Calculated properties

Formula; Symmetry; Functional; Energy offset between the first and second valence bands [eV]
CaZr2TeO8; Cmmm, No. 65; DFT (r2SCAN); 0.50
Be4WO7; F-43m, No. 216; DFT (r2SCAN); 0.00
Tl2ZnSnF6; R-3, No. 148; DFT (r2SCAN); 1.79
SnF4 (tin(IV) fluoride); Cmmm, No. 65; r²SCAN+rVV10; 0.10
AgBi(SO4)2; R-3, No. 148; DFT (r2SCAN); 0.12
KNBr; C2/m, No. 12; r²SCAN+rVV10; 0.07
BaSnN2; I-42d, No. 122; DFT (r2SCAN); 0.22
C18H20N2NiO4; P-1, No. 2; r²SCAN+rVV10; 0.34
NaCaAlSi2O7; Cmm2, No. 35; DFT (r2SCAN); 0.02
K3Dy2YTe6; C2/m; r²SCAN+rVV10; 0.00
NaNdSeS; R3m, No. 160; r²SCAN+rVV10; 0.00
Bi4GeTe6S; P-3m1, No. 164; r²SCAN+rVV10; 0.13